InZrIr2 (space group Pmmm, no. 47) / r2SCAN meta-GGA / D(EF): 0.24 per eV per atom
Ga3Zn2Ag3 (space group P-1, no. 2) / r2SCAN meta-GGA / D(EF): 0.28 per eV per atom
IrCa2Si (space group Amm2, no. 38) / r2SCAN meta-GGA / D(EF): 0.44 per eV per atom
UCr2Na3S6 (space group C2/m, no. 12) / r2SCAN meta-GGA / D(EF): 0.082 per eV per atom
CrV3Nb2 (space group R-3m, no. 166) / r2SCAN meta-GGA / D(EF): 0.63 per eV per atom
ordered Mg0.5Zn1.5PtSi (space group P3m1, no. 156) / r2SCAN meta-GGA / D(EF): 0.23 per eV per atom
NbNi6Ge (space group P-6m2) / r2SCAN meta-GGA / D(EF): 0.35 per eV per atom
TiCo2Se3 (space group P21/m, no. 11) / r2SCAN+rVV10 / D(EF): 0.31 per eV per atom
Sn2NbSc3C2 (space group P3m1, no. 156) / r2SCAN meta-GGA / D(EF): 0.59 per eV per atom
manganese(II) phosphide (Mn3P2) (space group Pnma, no. 62) / r2SCAN meta-GGA / D(EF): 0.38 per eV per atom
LaBaS2 (space group R-3m, no. 166) / r2SCAN+rVV10 / D(EF): 0.41 per eV per atom
Nb7Ta5 (space group Cmmm, no. 65) / r2SCAN meta-GGA / D(EF): 1.35 per eV per atom
Ga8Cu3W2 (space group I-43d, no. 220) / r2SCAN meta-GGA / D(EF): 0.23 per eV per atom
ordered CoPtGe0.5Si0.5 (space group P4mm, no. 99) / r2SCAN meta-GGA / D(EF): 0.50 per eV per atom
Co5Ga3 (space group Cmmm) / r2SCAN meta-GGA / D(EF): 0.27 per eV per atom
CuCo2La2 (space group Immm, no. 71) / r2SCAN meta-GGA / D(EF): 0.58 per eV per atom
Ag8Mg3 (space group C2/m, no. 12) / r2SCAN meta-GGA / D(EF): 0.28 per eV per atom
Au4Ag3Mg2 (space group C2/m, no. 12) / r2SCAN meta-GGA / D(EF): 0.24 per eV per atom
YMg5Rh (space group Cmcm) / r2SCAN meta-GGA / D(EF): 0.41 per eV per atom
Sr2Rh2Sn (space group Fdd2) / r2SCAN meta-GGA / D(EF): 0.62 per eV per atom
AgNi2Sc5 (space group I4/mcm, no. 140) / r2SCAN meta-GGA / D(EF): 0.85 per eV per atom
Y2Rh5InAl2 (space group P4/mbm) / r2SCAN meta-GGA / D(EF): 0.42 per eV per atom
Rh3Ca2P2 (space group C2/m, no. 12) / r2SCAN meta-GGA / D(EF): 0.54 per eV per atom
La3CoIn3Si2 (space group P-62m) / r2SCAN meta-GGA / D(EF): 0.30 per eV per atom
Ga7Pd12Y2 (space group P-3, no. 147) / r2SCAN meta-GGA / D(EF): 0.44 per eV per atom
Ni3Co2Fe2 (space group C2/m, no. 12) / r2SCAN meta-GGA / D(EF): 0.88 per eV per atom
InCuLa4 (space group C2/c, no. 15) / r2SCAN meta-GGA / D(EF): 1.07 per eV per atom
AuRhSc2 (space group P4/mmm, no. 123) / r2SCAN meta-GGA / D(EF): 0.57 per eV per atom
GaPtSr2 (space group R3m, no. 160) / r2SCAN+rVV10 / D(EF): 0.85 per eV per atom
L21 VRu2Ge / r2SCAN meta-GGA / D(EF): 0.65 per eV per atom
La5Bi4As (space group I4/mmm) / r2SCAN+rVV10 / D(EF): 0.081 per eV per atom
ZrPd8 (space group I4/mmm) / r2SCAN meta-GGA / D(EF): 0.82 per eV per atom